## bare Cu(100) surface, ordered monolayer of the carboxylic acid C13H10O2 (R-COOH → RCOO* + ½ H2, R = biphenyl-4-yl), coverage 3.94 molecules nm⁻², 2 per surface cell
BEEF-vdW on rev-vdW-DF2 geometries results
remark: not checked against measurements
SAM formation energy per molecule vs the unfunctionalized surface and gas-phase precursor (negative if exothermic): -1.28 eV
WF of the uncoated surface: 4.74 eV

## bare Ir(111) surface, ordered monolayer of the phosphonic acid C10H6F17O3P (R-PO(OH)2 → RPO3H* + ½ H2, R = 1H,1H,2H,2H-perfluorodecyl), coverage 2.62 molecules nm⁻², 1 per surface cell
BEEF-vdW on rev-vdW-DF2 geometries results
remark: not checked against measurements; a thicker slab probably binds a little more strongly
SAM formation energy per molecule vs the unfunctionalized surface and gas-phase precursor (negative if exothermic): -1.38 eV

## alpha-phase Al2O3 with a clean exposed (1-102) plane, ordered monolayer of the amine C12H27N (R-NH2 → RNH2*, R = dodecyl), coverage 2.74 molecules nm⁻², 2 per surface cell
optB88-vdW on rev-vdW-DF2 geometries results
remark: not checked against measurements
SAM formation energy per molecule vs the unfunctionalized surface and gas-phase precursor (negative if exothermic): -3.12 eV

## clean hexagonal La2O3(0001), ordered monolayer of the alcohol C8H18O (R-OH → RO* + H*, R = octyl, H* on a surface anion), coverage 3.74 molecules nm⁻², 2 per surface cell
optB88-vdW on rev-vdW-DF2 geometries results
remark: not checked against measurements; includes a rearrangement of the surface
SAM formation energy per molecule vs the unfunctionalized surface and gas-phase precursor (negative if exothermic): -2.09 eV

## adsorbate-free RuAl(110), ordered monolayer of the thiol C4H10S (R-SH → RS* + ½ H2, R = butyl), coverage 5.32 molecules nm⁻², 2 per surface cell
rev-vdW-DF2 results
remark: not checked against measurements; r2SCAN+rVV10's magnetism here may be an artefact
SAM formation energy per molecule vs the unfunctionalized surface and gas-phase precursor (negative if exothermic): -2.26 eV
grafting energy per unit area from the vapour onto the ungrafted surface (negative = favourable): -12.0 eV/nm²
WF of the uncoated surface: 4.94 eV

## bare W(110) surface, ordered monolayer of the carboxylic acid C13H23F3O2 (R-COOH → RCOO* + ½ H2, R = 12,12,12-trifluorododecyl), coverage 4.04 molecules nm⁻², 2 per surface cell
BEEF-vdW on rev-vdW-DF2 geometries results
remark: not checked against measurements; a carboxylate has bent over, and binds through its carbon too
SAM formation energy per molecule vs the unfunctionalized surface and gas-phase precursor (negative if exothermic): -2.58 eV

## bare Al(111) surface, ordered monolayer of the phosphonic acid C11H23O3P (R-PO(OH)2 → RPO3H* + ½ H2, R = undec-10-enyl), coverage 3.63 molecules nm⁻², 1 per surface cell
optB88-vdW on rev-vdW-DF2 geometries results
remark: not checked against measurements; a thicker slab binds a little more weakly
SAM formation energy per molecule vs the unfunctionalized surface and gas-phase precursor (negative if exothermic): -3.86 eV

## bare β-Ga2O3(010), ordered monolayer of the carboxylic acid C19H38O2 (R-COOH → RCOO* + H*, R = octadecyl, H* on a surface anion), coverage 1.46 molecules nm⁻², 1 per surface cell
rev-vdW-DF2 results
remark: not checked against measurements; the uncoated surface has a lower, rebuilt form
SAM formation energy per molecule vs the unfunctionalized surface and gas-phase precursor (negative if exothermic): -4.38 eV
grafting energy per unit area from the vapour onto the ungrafted surface (negative = favourable): -6.4 eV/nm²

## (-111) face of bare monoclinic ZrO2, ordered monolayer of the phosphonic acid C11H23O3P (R-PO(OH)2 → RPO3H* + H*, R = undec-10-enyl, H* on a surface anion), coverage 2.25 molecules nm⁻², 1 per surface cell
rev-vdW-DF2 results
remark: not checked against measurements; protons moved, so the layer isn't quite the equation's product
SAM formation energy per molecule vs the unfunctionalized surface and gas-phase precursor (negative if exothermic): -4.08 eV
grafting energy per unit area from the vapour onto the ungrafted surface (negative = favourable): -9.2 eV/nm²

## bare rutile GeO2(110), ordered monolayer of the sulfonic acid C12H26O3S (R-SO3H → RSO3* + H*, R = dodecyl, H* on a surface anion), 3.74 molecules per nm², 2 per cell
r2SCAN+rVV10 on rev-vdW-DF2 geometries results
remark: not checked against measurements; sensitive to the slab's thickness
SAM formation energy per molecule vs the unfunctionalized surface and gas-phase precursor (negative if exothermic): -3.28 eV

## bare Pt(111), ordered monolayer of the alkyne C12H5F17 (R-C≡CH → RCC* + ½ H2, R = 1H,1H,2H,2H-perfluorodecyl), 2.5 molecules per nm², 1 per cell
BEEF-vdW on rev-vdW-DF2 geometries results
remark: not checked against measurements
SAM formation energy per molecule vs the unfunctionalized surface and gas-phase precursor (negative if exothermic): -1.68 eV
WF of the uncoated surface: 5.92 eV

## bare tetragonal SrTiO3(001), TiO2-ended, ordered monolayer of the amine C8H19N (R-NH2 → RNH2*, R = octyl), coverage 4.95 molecules nm⁻², 3 per surface cell
rev-vdW-DF2 results
remark: not checked against measurements
SAM formation energy per molecule vs the unfunctionalized surface and gas-phase precursor (negative if exothermic): -1.62 eV
grafting energy per unit area from the vapour onto the ungrafted surface (negative = favourable): -8.0 eV/nm²

## bare WC(0001), ending in W, ordered monolayer of the phosphonic acid C6H7O3P (R-PO(OH)2 → RPO3H* + ½ H2, R = phenyl), 3.9 molecules per nm², 2 per cell
BEEF-vdW on rev-vdW-DF2 geometries results
remark: not checked against measurements
SAM formation energy per molecule vs the unfunctionalized surface and gas-phase precursor (negative if exothermic): -2.50 eV
WF of the uncoated surface: 5.11 eV

## fully OH-capped 4H-SiC(0001) surface, one OH per topmost Si, ordered monolayer of the aminosilane C16H37NSi (O-H* + R-SiMe2(NMe2) → O-SiMe2R* + HNMe2, R = dodecyl), coverage 3.05 molecules nm⁻², 1 per surface cell
BEEF-vdW on rev-vdW-DF2 geometries results
remark: not checked against measurements; on the hexagonally stacked one of this polytype's two terraces; the reference surface relaxed to a lower form
SAM formation energy per molecule vs the unfunctionalized surface and gas-phase precursor (negative if exothermic): -0.55 eV

## pristine (10-10) surface of wurtzite ZnO, ordered monolayer of the sulfonic acid C4H10O3S (R-SO3H → RSO3* + H*, R = butyl, H* on a surface anion), coverage 2.39 molecules nm⁻², 2 per surface cell
r2SCAN+rVV10 on rev-vdW-DF2 geometries results
remark: not checked against measurements
SAM formation energy per molecule vs the unfunctionalized surface and gas-phase precursor (negative if exothermic): -3.29 eV

## dimerized Ge(100)-(2×1) with each dimer atom's dangling bond saturated by one H, ordered monolayer of the alkene C14H25F3 (Ge-H* + R-CH=CH2 → Ge-CH2CH2R*, R = 12,12,12-trifluorododecyl), coverage 3.13 molecules nm⁻², 2 per surface cell
optB88-vdW on rev-vdW-DF2 geometries results
remark: not checked against measurements
SAM formation energy per molecule vs the unfunctionalized surface and gas-phase precursor (negative if exothermic): -2.67 eV

## adsorbate-free NiAl(110), ordered monolayer of the alkyne C20H38 (R-C≡CH → RCC* + ½ H2, R = octadecyl), coverage 4.33 molecules nm⁻², 1 per surface cell
rev-vdW-DF2 results
remark: not checked against measurements
SAM formation energy per molecule vs the unfunctionalized surface and gas-phase precursor (negative if exothermic): -2.74 eV
grafting energy per unit area from the vapour onto the ungrafted surface (negative = favourable): -11.8 eV/nm²
WF of the uncoated surface: 4.97 eV

## bare Au(111) surface, ordered monolayer of the amine C12H27N (R-NH2 → RNH2*, R = dodecyl), coverage 3.92 molecules nm⁻², 2 per surface cell
r2SCAN+rVV10 on rev-vdW-DF2 geometries results
remark: not checked against measurements; without the herringbone reconstruction
SAM formation energy per molecule vs the unfunctionalized surface and gas-phase precursor (negative if exothermic): -1.60 eV
WF of the uncoated surface: 5.30 eV

## adsorbate-free MgO(100), ordered monolayer of the carboxylic acid C11H5F17O2 (R-COOH → RCOO* + H*, R = 1H,1H,2H,2H-perfluorodecyl, H* on a surface anion), coverage 3.79 molecules nm⁻², 2 per surface cell
r2SCAN+rVV10 on rev-vdW-DF2 geometries results
remark: not checked against measurements
SAM formation energy per molecule vs the unfunctionalized surface and gas-phase precursor (negative if exothermic): -2.50 eV

## clean rutile SnO2(110) slab, ordered monolayer of the phosphonic acid C4H11O3P (R-PO(OH)2 → RPO3H* + H*, R = butyl, H* on a surface anion), coverage 4.66 molecules nm⁻², 2 per surface cell
rev-vdW-DF2 results
remark: not checked against measurements; sensitive to the slab's thickness; not every molecule is bonded to the surface; protons moved, so the layer isn't quite the equation's product
SAM formation energy per molecule vs the unfunctionalized surface and gas-phase precursor (negative if exothermic): -2.82 eV
grafting energy per unit area from the vapour onto the ungrafted surface (negative = favourable): -13.1 eV/nm²

## bare Ti(0001) surface, ordered monolayer of the thiol C10H5F17S (R-SH → RS* + ½ H2, R = 1H,1H,2H,2H-perfluorodecyl), coverage 3.37 molecules nm⁻², 1 per surface cell
rev-vdW-DF2 results
remark: not checked against measurements; r2SCAN+rVV10's magnetism here may be an artefact; without spin, though the layer may be magnetic
SAM formation energy per molecule vs the unfunctionalized surface and gas-phase precursor (negative if exothermic): -3.34 eV
grafting energy per unit area from the vapour onto the ungrafted surface (negative = favourable): -11.2 eV/nm²

## bare CoSi2(111), ending in a Si-Co-Si trilayer, ordered monolayer of the thiol C4H10S (R-SH → RS* + ½ H2, R = butyl), 4.1 molecules per nm², 2 per cell
optB88-vdW on rev-vdW-DF2 geometries results
remark: not checked against measurements
SAM formation energy per molecule vs the unfunctionalized surface and gas-phase precursor (negative if exothermic): -1.59 eV

## Si(111), with one H on each top Si atom, ordered monolayer of the alkene C8H7F9 (Si-H* + R-CH=CH2 → Si-CH2CH2R*, R = 1H,1H,2H,2H-perfluorohexyl), 3.13 molecules per nm², 2 per cell
r2SCAN+rVV10 on rev-vdW-DF2 geometries results
remark: not checked against measurements
SAM formation energy per molecule vs the unfunctionalized surface and gas-phase precursor (negative if exothermic): -1.97 eV

## bare Ag(111) surface, ordered monolayer of the alcohol C10H5F17O (R-OH → RO* + ½ H2, R = 1H,1H,2H,2H-perfluorodecyl), coverage 2.32 molecules nm⁻², 1 per surface cell
r2SCAN+rVV10 on rev-vdW-DF2 geometries results
remark: not checked against measurements
SAM formation energy per molecule vs the unfunctionalized surface and gas-phase precursor (negative if exothermic): -0.77 eV
WF of the uncoated surface: 4.52 eV

## bare Pd(111) surface, ordered monolayer of the thiol C4H10S (R-SH → RS* + ½ H2, R = butyl), coverage 3.81 molecules nm⁻², 1 per surface cell
BEEF-vdW on rev-vdW-DF2 geometries results
remark: not checked against measurements; r2SCAN+rVV10's magnetism here may be an artefact
SAM formation energy per molecule vs the unfunctionalized surface and gas-phase precursor (negative if exothermic): -1.32 eV
WF of the uncoated surface: 5.48 eV

## bare anatase TiO2(101), ordered monolayer of the phosphonic acid C11H26NO3P (R-PO(OH)2 → RPO3H* + H*, R = 11-aminoundecyl, H* on a surface anion), 3.45 molecules per nm², 2 per cell
optB88-vdW on rev-vdW-DF2 geometries results
remark: not checked against measurements
SAM formation energy per molecule vs the unfunctionalized surface and gas-phase precursor (negative if exothermic): -3.60 eV